Computed values

r2SCAN meta-GGA run on a-InGaZnO (In:Ga:Zn = 2:1:3), Zn atom (bonded to 4 O; 3.48 Å from the defect) at interstitial H (charge -1; as H on metal; nearest metals Zn at 1.5 Å, Zn at 1.8 Å, Zn at 1.9 Å, Zn at 2.9 Å and Zn at 3.4 Å) (remark: such values missed their lab check; a learned potential made the glass; usually not the lowest form at this charge; includes a lasting rearrangement of the glass) finished: ⁶⁷Zn quadrupolar coupling constant C_Q = 25.6 MHz, asymmetry parameter η of the electric field gradient tensor = 0.63
r2SCAN with a full core hole run on amorphous InGaZnO4 with a low mass density of 5.24 g cm⁻³, mean spectrum of 64 random O atoms, 1 eV-broadened spectrum of the pristine material, energy-calibrated to the exp. ZnO peak (remark: not checked against measurements; a learned potential made the glass) finished: O K-edge peak absorption cross section (single peak) = 0.95 Mb